Simulation summary

Task: estimate the r²SCAN+D3(BJ) result for tetragonal Na2TeO4 (I4/mmm) (remark: without LO-TO splitting).
Answer: highest zone-center phonon 777 cm-1